diamond cubic Si in Fd-3m, N on Si's site next to Sn on Si's site, charge 0, C3v symmetry, local vibrational mode: the only one, 2-fold degenerate by HSE06 at r2SCAN's lattice -> harmonic vibrational frequency (64-site supercell, single k-point) 614 1/cm